trigonal Al2Mg in P-3m1, #164 by PBE -> calculated band-gap energy 0.00 eV
FeAlP2S6, freestanding sheet by PBEsol -> max. atomic spin moment ms 2.664 μ_B